DFT results

At the RPBE//rev-vdW-DF2 level, the reaction Ir(acac)(CO)2* + O* → Ir(CH3C(O)CC(CH3)O)(CO)2* + OH* on Ir(111) precovered with 7.4 O per nm² (1.61 nm² cell, acac: acetylacetonate) shows an Ea relative to separately adsorbed reactants of 2.42 eV.

According to ωB97M-V//ωB97X-D3(BJ), the gas-phase reaction Si(CH3)3(N(CH3)2) + cyclo[NHSiH2NHSiH2] → Si(CH3)3(NHSiH2NHSiH2N(CH3)2) (second reactant: a molecular model of a silazane ring of two Si; surface modeled: silicon nitride) (remark: not checked against measurements; a structure keeps a stray imaginary mode) has an enthalpy of activation at 298 K (singlet pathway, from separated reactants) of 41.6 kJ/mol.